{"compound": "cubic trinickel silicide (Ni3Si)", "space_group": "Pm-3m", "system": "H_i migration, at the highest-energy saddle point for 3D diffusion, H coordinated by 2 Ni and 1 Si", "method": "DFT-r2SCAN", "QTAIM atomic charge q(H) [e]": -0.34, "volume of the H atom's Bader basin [Å^3]": 3.0}
{"compound": "O vacancy filled by one H in amorphous InGaZnO4", "system": "defect charge 0, H bridging two In at 1.80 and 2.30 Å, H to nearest O 2.65 Å", "method": "DFT-r2SCAN", "remark": "a learned potential made the glass", "QTAIM charge of H [e]": -0.45}
{"compound": "hexagonal zirconium boride (ZrB2)", "space_group": "P6/mmm", "system": "hydrogen trapped by the boron vacancy, H adjacent to 1 B", "method": "DFT-r2SCAN", "QTAIM atomic charge q(H) [e]": -0.61, "volume of the H atom's Bader basin [Å^3]": 4.8}
{"compound": "H interstitial in 3:1:2 (In:Sn:Zn) amorphous In-Sn-Zn oxide", "system": "H bound to Zn/Sn at 1.64/1.85 Å, q = 0, no O closer to H than the one at 2.17 Å", "method": "DFT-r2SCAN", "remark": "a learned potential made the glass", "QTAIM charge of H [e]": -0.27}
{"compound": "trigonal Ni2Al3", "space_group": "P-3m1", "system": "H interstitial defect, energetically preferred site, H with 1 Ni and 1 Al neighbors", "method": "DFT-r2SCAN", "QTAIM atomic charge q(H) [e]": -0.69, "volume of the H atom's Bader basin [Å^3]": 6.2}
{"compound": "cubic aluminium (Al)", "space_group": "Fm-3m", "system": "H interstitial defect, competing low-energy geometry, H–Al coordination number 6, d(H–nearest ideal Al site) = 1.99 Å", "method": "DFT-r2SCAN", "QTAIM atomic charge q(H) [e]": -1.45, "volume of the H atom's Bader basin [Å^3]": 8.6}
{"compound": "O vacancy occupied by a single H atom in amorphous In-Ga-Zn-O (In:Ga:Zn = 2:1:3)", "system": "H bound to Zn/In at 1.69/2.10 Å, q = 0, no O closer to H than the one at 2.75 Å", "method": "DFT-r2SCAN", "remark": "a learned potential made the glass", "QTAIM charge of H [e]": -0.45}
{"compound": "H interstitial in 3:1:2 (In:Ga:Zn) amorphous In-Ga-Zn oxide", "system": "defect charge 0, H bridging two Zn at 1.75 and 1.90 Å, H to nearest O 2.20 Å", "method": "DFT-r2SCAN", "remark": "a learned potential made the glass", "QTAIM charge of H [e]": -0.17}
{"compound": "O vacancy with one H inside, in amorphous GaZnO (cation ratio Ga:Zn = 1:1)", "system": "defect charge 0, H bridging two Zn at 1.62 and 1.70 Å, H to nearest O 2.59 Å", "method": "DFT-r2SCAN", "remark": "a learned potential made the glass", "QTAIM charge of H [e]": -0.39}
{"compound": "orthorhombic titanium monosilicide (TiSi)", "space_group": "Pnma", "system": "H interstitial defect, energetically preferred site, H with 4 Ti and 4 Si neighbors", "method": "DFT-r2SCAN", "QTAIM atomic charge q(H) [e]": -0.55, "volume of the H atom's Bader basin [Å^3]": 4.7}
{"compound": "RhAl", "space_group": "Pm-3m", "system": "H trapped at a vacancy of Rh, H next to 1 Rh and 4 Al", "method": "DFT-r2SCAN", "QTAIM atomic charge q(H) [e]": -0.49, "volume of the H atom's Bader basin [Å^3]": 5.7}
{"compound": "hexagonal osmium (Os)", "space_group": "P63/mmc", "system": "H_i migration, at the highest-energy saddle point for 3D diffusion, H coordinated by 3 Os", "method": "DFT-r2SCAN", "QTAIM atomic charge q(H) [e]": -0.22, "volume of the H atom's Bader basin [Å^3]": 2.3}
{"compound": "cubic cobalt metal (Co)", "space_group": "Fm-3m", "system": "one hydrogen atom captured by a single vacancy, FM state, H 5-fold coordinated to Co", "method": "RPBE", "QTAIM atomic charge q(H) [e]": -0.25, "volume of the H atom's Bader basin [Å^3]": 3.8, "H magnetic moment [μ_B]": 0.02, "Δμ_tot relative to the defect-free crystal [μ_B]": -1.9}
{"compound": "an O vacancy holding one H in amorphous In-Ga-Zn oxide (In:Ga:Zn = 1:2:1)", "system": "charge 0, with H bonded to Ga at 1.58 Å, and 2.45 Å from the nearest O", "method": "DFT-r2SCAN", "remark": "a learned potential made the glass", "QTAIM charge of H [e]": -0.42}
{"compound": "trigonal ditantalum carbide (Ta2C)", "space_group": "P-3m1", "system": "H interstitial defect, most favorable position, H 4-fold coordinated by Ta", "method": "DFT-r2SCAN", "QTAIM atomic charge q(H) [e]": -0.70, "volume of the H atom's Bader basin [Å^3]": 4.6}
{"compound": "O vacancy occupied by a single H atom in amorphous In-Ga-Zn-O (In:Ga:Zn = 1:3:6)", "system": "H bound to Ga/In at 1.64/2.06 Å, q = 0, no O closer to H than the one at 2.52 Å", "method": "DFT-r2SCAN", "remark": "a learned potential made the glass", "QTAIM charge of H [e]": -0.48}